## GaF3(01-12) at its fivefold site, ligand transfer F* + B(CH3)3 → CH3* + BF(CH3)2, which hands CH3 to a top Ga atom (originally bonded to 5 F), simulation cell with a 2.01 nm² cross-section parallel to the surface
r2SCAN+rVV10 results
d(C–Ga) of the new bond in the product: 1.94 angstrom